First-principles data

Compound; Symmetry; Case; Method; Remark; Photon energy at which absorption reaches 1 per μm [eV]
BrClHg2; I4mm, tetragonal; gap: HSE06, wavelength: 589, thickness: 500; r2SCAN+rVV10 with independent particles and HSE06's gap, where absorption reaches 1 per μm; by direct transitions alone, 0.75 eV above the indirect gap; 3.74
rubidium aluminum hydride Rb2Al2H3; C2/m, monoclinic; gap: HSE06, wavelength: 589, thickness: 500; r2SCAN with independent particles and HSE06's gap, where absorption reaches 1 per μm; by direct transitions alone, 0.02 eV above the indirect gap; 1.04
calcium cadmium tin sulfide Ca2CdSnS4; Pmm2, orthorhombic; gap: HSE06, wavelength: 589, thickness: 500; r2SCAN with independent particles and HSE06's gap, where absorption reaches 1 per μm; by direct transitions alone, 1.32 eV above the indirect gap; 1.98
GST225; P3m1, trigonal; gap: HSE06, wavelength: 589, thickness: 500; r2SCAN with independent particles and HSE06's gap, where absorption reaches 1 per μm; -; 0.42
LaTeI; P21/c; gap: HSE06, wavelength: 589, thickness: 500; r2SCAN+D4 with independent particles and HSE06's gap, where absorption reaches 1 per μm; by direct transitions alone, 0.08 eV above the indirect gap; 2.34
lead mercury cadmium fluoride Pb2Hg4CdF10; I4/mmm, tetragonal; gap: HSE06, wavelength: 589, thickness: 500; r2SCAN with independent particles and HSE06's gap, where absorption reaches 1 per μm; by direct transitions alone, 0.95 eV above the indirect gap; 3.88
AlGe2HO6; Pnma, orthorhombic; gap: G0W0, wavelength: 589, thickness: 500; r2SCAN with independent particles and G0W0's gap, where absorption reaches 1 per μm; 0.60 eV above the gap; 6.02
lithium strontium phosphide LiSrP; P63/mmc, hexagonal; gap: G0W0, wavelength: 589, thickness: 500; r2SCAN with independent particles and G0W0's gap, where absorption reaches 1 per μm; by direct transitions alone, 0.10 eV above the indirect gap; 2.64
FMnO3P; P63mc, hexagonal; gap: HSE06, wavelength: 589, thickness: 500; r2SCAN+rVV10 with independent particles and HSE06's gap, where absorption reaches 1 per μm; -; 5.67
Br4CaEu4F6; I4/mmm, tetragonal; gap: HSE06, wavelength: 589, thickness: 500; r2SCAN with independent particles and HSE06's gap, where absorption reaches 1 per μm; by direct transitions alone, 0.10 eV above the indirect gap; 3.34
anti-Ruddlesden–Popper As2Ca4O; -; gap: HSE06, wavelength: 589, thickness: 500; r2SCAN with independent particles and HSE06's gap, where absorption reaches 1 per μm; by direct transitions alone, 0.26 eV above the indirect gap; 2.21
Bi2CuO2I3; P4/nmm; gap: HSE06, wavelength: 589, thickness: 500; r2SCAN+rVV10 with independent particles and HSE06's gap, where absorption reaches 1 per μm; -; 2.36
Cs2PtP2; Cmcm; gap: HSE06, wavelength: 589, thickness: 500; r2SCAN+rVV10 with independent particles and HSE06's gap, where absorption reaches 1 per μm; by direct transitions alone, 0.48 eV above the indirect gap; 1.98
lithium manganese vanadium oxide LiMnVO4; Cmcm, orthorhombic; gap: own, wavelength: 589, thickness: 500; r2SCAN+U with independent particles and r2SCAN+U's gap, where absorption reaches 1 per μm; by direct transitions alone, 0.10 eV above the indirect gap; 2.59
double perovskite AgBr6Cs2Ga; -; gap: HSE06, wavelength: 589, thickness: 500; r2SCAN+rVV10 with independent particles and HSE06's gap, where absorption reaches 1 per μm; 0.81 eV above the gap; 1.86
cesium thallium molybdenum oxide Cs3TlMo2O8; P-3m1, trigonal; gap: HSE06, wavelength: 589, thickness: 500; r2SCAN with independent particles and HSE06's gap, where absorption reaches 1 per μm; by direct transitions alone, 0.08 eV above the indirect gap; 5.73
magnesium iridium hydride Mg2IrH5; Cmcm, orthorhombic; gap: HSE06, wavelength: 589, thickness: 500; r2SCAN+rVV10 with independent particles and HSE06's gap, where absorption reaches 1 per μm; by direct transitions alone, 1.71 eV above the indirect gap; 2.78
MgPS4Tl; I222, orthorhombic; gap: HSE06, wavelength: 589, thickness: 500; r2SCAN+rVV10 with independent particles and HSE06's gap, where absorption reaches 1 per μm; by direct transitions alone, 0.27 eV above the indirect gap; 3.95
bismuth magnesium gallium sulfide BiMg2GaS5; P3m1, trigonal; gap: HSE06, wavelength: 500, thickness: 500; r2SCAN with independent particles and HSE06's gap, where absorption reaches 1 per μm; by direct transitions alone, 0.44 eV above the indirect gap; 2.19
TlYSe2; R-3m; gap: HSE06, wavelength: 589, thickness: 500; r2SCAN+rVV10 with independent particles and HSE06's gap, where absorption reaches 1 per μm; by direct transitions alone, 1.11 eV above the indirect gap; 2.86
O5SiTi2; I41/amd, tetragonal; gap: HSE06, wavelength: 589, thickness: 500; r2SCAN with independent particles and HSE06's gap, where absorption reaches 1 per μm; -; 2.37
cesium cadmium niobium sulfide Cs2Cd3Nb2S9; P1, triclinic; gap: G0W0, wavelength: 589, thickness: 500; r2SCAN with independent particles and G0W0's gap, where absorption reaches 1 per μm; -; 3.62
Pb(OH)2; Pna21; gap: HSE06, wavelength: 589, thickness: 500; r2SCAN+rVV10 with independent particles and HSE06's gap, where absorption reaches 1 per μm; by direct transitions alone, 0.03 eV above the indirect gap; 4.77
rubidium zinc phosphide RbZn4P3; P4/mmm, tetragonal; gap: HSE06, wavelength: 589, thickness: 500; r2SCAN with independent particles and HSE06's gap, where absorption reaches 1 per μm; 1.33 eV above the gap; 2.30